formula & space group & theory & Cr–Se nearest-neighbor distance [Å] & Tl–Se nearest-neighbor distance [Å] \\
\hline
TlCr5Se8 & C2/m & r2SCAN & 2.49 & 3.47 \\